| Formula | System | Theory | Remark | Result |
|---|---|---|---|---|
| H-terminated Si(001)-(2×1) with one monolayer of Ge on top, bare only at the reaction site | reaction SnH2* → Sn* + H2(g) (elimination from an adsorbed fragment; the group's H leaves with one of its own H atoms) bridging neighbouring atoms of two dimers in one row (Ge and Ge), surface supercell of 2.36 nm² | HSE06-D3(BJ)//r2SCAN+rVV10 | not checked against measurements | activation energy barrier (E_a) 1.66 eV; reverse activation energy from the adsorbed products 1.24 eV |
| Si(110), with one H on each top Si atom | etch step (*Si)(*SiH)2SiH + H2(g) → (*Si)(*SiH)SiH2 + *SiH2 (H2 breaking the Si-Si chain bond), 1.25 nm² cell | r2SCAN+rVV10 | this method missed its lab check on barriers | intrinsic activation barrier (referenced to the adsorbed reactants) 2.88 eV; transition-state energy minus the sum of the isolated reactant energies 2.85 eV; backward activation energy E_a,b 2.03 eV |
| α-cristobalite SiO2(101) with 4.9 single silanols per nm² | etch step (*NH)3SiF + CH3F(g) → (*NH)2SiF2 + *NH(CH3) (CH3F breaking the Si-N back bond; NH in place of three of the site's O neighbours), 1.63 nm² cell | rev-vdW-DF2//r2SCAN+rVV10 | r2SCAN+rVV10 missed its lab check on barriers | ΔE‡ relative to the adsorbed state 2.48 eV; relative energy of the transition state, with the separated reactants as zero 2.15 eV; activation barrier in the reverse direction 2.57 eV |
| otherwise bare Ge(001)-(2×1) strained −3.0% in plane | reaction Cl* + H* → HCl(g) (recombinative desorption) at neighbouring atoms of two dimers in one row (Ge-Cl and Ge-H), surface supercell of 2.41 nm² | HSE06-D3(BJ)//r2SCAN+rVV10 | r2SCAN+rVV10 missed its lab check on barriers; a state with two lone dangling bonds may have a lower, spin-polarized form | activation energy barrier (E_a) 1.27 eV; reverse activation energy from the adsorbed products 0.02 eV; overall reaction barrier, maximum energy rise from any state to a subsequent state, including product desorption 1.67 eV |
| a-Si3N4 with 4.3 NH2/nm² and 4.3 NH/nm² | reaction [C5H7O2]* + Mo(PhEt)2 → [C5H7O2]Mo(PhEt)* + PhEt (Mo(PhEt)2 = bis(ethylbenzene)molybdenum) at a full inhibitor layer of acetylacetone (enol) (bound by Hacac + NH2* → C5H7O2* + NH3; 3.4 per nm²), less one molecule per cell,, supercell area of 1.16 nm² | HSE06-D3(BJ)//r2SCAN+rVV10 | not checked against measurements; crowded by its periodic images; from a constrained structure, not a true saddle; its edge-sharing tetrahedra may be unusually reactive; one patch of a glass that a learned potential made; the slab has a lower form; the top may be a constrained point on the way into the layer | ΔE‡ (from the adsorbed state) 1.64 eV |
| a-Al2O3 slab with 7.2 surface OH per nm² | reaction O-H* + Ru(C6H6)(chd) → O-Ru(chd)(C6H6·H)* (Ru(C6H6)(chd) = (benzene)(1,3-cyclohexadiene)ruthenium), supercell area of 1.11 nm² | optB88-vdW//r2SCAN+rVV10 | r2SCAN+rVV10 missed its lab check on barriers; a lower path may exist; includes a surface proton's move; one patch of a glass that a learned potential made; the slab has a lower form | ΔE‡ (from the adsorbed state) 1.90 eV |
| bare Ru(0001) slab | reaction Hthd → C11H19O2* + H* (by C-H scission; Hthd = 2,2,6,6-tetramethyl-3,5-heptanedione (enol)), supercell area of 1.57 nm² | r2SCAN+rVV10 | this method missed its lab check on barriers | ΔE‡ (from the adsorbed state) 0.51 eV; transition-state level, with the zero of energy at the separated reactants -1.95 eV |
| H-terminated AlN(0001) | reaction SiH4(g) + H* → SiH3* + H2(g) (exchange with a surface group; the molecule's H atom bonds to the surface group's H atom, and the rest of the molecule stays on the surface) at a surface Al atom, θ(H) = 3/4, in-plane cell area 1.00 nm² | RPBE//r2SCAN+rVV10 | not checked against measurements | transition-state energy relative to the adsorbed state 1.12 eV; ΔE‡ measured from the infinitely separated reactants 0.80 eV; reverse activation energy from the adsorbed products 0.94 eV |
| hydroxylated wurtzite ZnO(0001) surface with a bridging OH density of 5.6 nm⁻² | reaction O-H* + Sn(iPr)(NMe2)3 → O-Sn(iPr)(NMe2)2* + HNMe2 (first ligand exchange), surface supercell of 1.08 nm² | rev-vdW-DF2//r2SCAN+rVV10 | r2SCAN+rVV10 missed its lab check on barriers; the polar slab has an unscreened field | transition-state energy relative to the adsorbed state 0.11 eV; ΔE‡ measured from the infinitely separated reactants -1.58 eV; reverse activation energy from the adsorbed products 0.40 eV; overall reaction barrier, maximum energy rise from any state to a subsequent state, including product desorption 0.59 eV |
| hydroxylated monoclinic HfO2(001) with 7.6 bridging OH/nm² | reaction O-H* + O-Hf(NEtMe)3* → (O)2Hf(NEtMe)2* + HNEtMe (later ligand exchange; following O-H* + Hf(NEtMe)4 → O-Hf(NEtMe)3* + HNEtMe; the grafted Hf is bonded to two O and one OH of the surface), surface supercell of 1.06 nm² | r2SCAN+rVV10 | this method missed its lab check on barriers | activation energy barrier (E_a) 0.48 eV; reverse activation energy from the adsorbed products 1.24 eV; overall reaction barrier, maximum energy rise from any state to a subsequent state, including product desorption 1.27 eV |
| clean (001) surface of C54-TiSi2 | reaction Hf(NMe2)4 → C8H23HfN4* + H* (by C-H scission; Hf(NMe2)4 = tetrakis(dimethylamido)hafnium), supercell area of 1.57 nm² | rev-vdW-DF2//r2SCAN+rVV10 | r2SCAN+rVV10 missed its lab check on barriers; the slab has a lower form | ΔE‡ (from the adsorbed state) 0.94 eV; transition-state level, with the zero of energy at the separated reactants -2.25 eV |
| amorphous InGaZnO4 with an areal OH density of 6.9 groups/nm² | reaction O-AlMe(OiPr)* + H2O → O-Al(OH)(OiPr)* + CH4 (co-reactant's ligand exchange; following O-H* + AlMe2(OiPr) → O-AlMe(OiPr)* + CH4; the grafted Al is bonded to two O of the surface), surface supercell of 1.16 nm² | ωB97M-V//r2SCAN+rVV10 | r2SCAN+rVV10 missed its lab check on barriers; one patch of a glass that a learned potential made | transition-state energy relative to the adsorbed state 1.43 eV; ΔE‡ measured from the infinitely separated reactants 0.57 eV; reverse activation energy from the adsorbed products 2.13 eV |
| unpassivated clean InP(110) surface | reaction CBr4(g) → CBr3* + Br* (dissociative adsorption; CBr3 goes to the P atom and Br to the In atom) at two top atoms that surface each other across a trough (bare In and bare P), surface supercell of 1.47 nm² | RPBE//r2SCAN+rVV10 | r2SCAN+rVV10 missed its lab check on barriers; its electronic state is in doubt | transition-state energy relative to the adsorbed state 0.95 eV; ΔE‡ measured from the infinitely separated reactants 1.04 eV; overall barrier height, largest energy difference between any state and a later, higher one 1.04 eV |
| amorphous SiCN:H with a hydrogen content of 39 at.% (simulation cell Si36N22C28H54) | reaction Si-N + HBr → Si-Br + H-N of one molecule with one Si-N bond, attack at Si bearing 1 N and 3 C, one 1.77 Å bond chosen as representative, leaving N attached to 3 Si with its other bonds 113° and 119° from it | r2SCAN+rVV10 | barely checked against measurements; the glass is a bond-switching model; probably about 0.2 eV too low, to judge by coupled cluster on molecules; the highest of 2 saddles; the molecule is no longer intact at the start | E_a (from the molecule's lowest state next to the bond) 1.52 eV |